- Al2SiO5/GaN(0001) interface with a nearby nitrogen vacancy, 1.5 Å into the GaN from interface 1, the Ga face, (0001), of GaN against Al2SiO5, at a site bonded to 4 Ga: HSE06 (remark: one site in one model; one charge is only metastable; a charge may be bound only by the small cell; this method missed its lab check) transition level above valence band of amorphous Al2SiO5 (-2/-3) 5.19 eV, transition level below conduction band of amorphous Al2SiO5 (-2/-3) 0.52 eV